{"formula": "RuNi3Ge2Si2", "sg": "Pm", "xc": "LDA (VWN)", "calculated band gap [eV]": 0.00}
{"formula": "ZrMoO2", "sg": "P-6", "xc": "PBE", "density [g/cm³]": 7.508, "mean distance to the nearest neighbour [Å]": 2.144, "lattice constant a [Å]": 4.992, "lattice constant c [Å]": 6.738, "mean distance from the Mo site to its 6 nearest neighbours [Å]": 2.254}